Computed values

formula, case, theory, remark, result
diamond (carbon), "gold at a substitutional site, charge +2, spin 1/2, about C3v symmetry, nucleus: C with 4 C at 1.52 to 1.54 Å, 3.64 Å from the atom with the most spin, mean of 3 alike", r2SCAN on HSE06 geometries, in a test radical the isotropic part was over 25% off the all-electron value, isotropic ¹³C hyperfine coupling a 8.67 MHz; axial ¹³C hyperfine coupling b (A∥ = a + 2b) 1.66 MHz
4H-silicon carbide, "nitrogen substitutional on carbon next to a chlorine substitutional on carbon, 4H polytype, charge +1, spin 1/2, on the hexagonal site of C and the hexagonal site of C, about C1 symmetry, nucleus: C with 4 Si at 1.87 to 1.90 Å, 4.41 Å from the atom with the most spin", PBEsol on HSE06 geometries, -, isotropic ¹³C hyperfine coupling a 22.4 MHz; axial ¹³C hyperfine coupling b (A∥ = a + 2b) 1.29 MHz; net spin on the atom (in its Voronoi cell) 0.014 electrons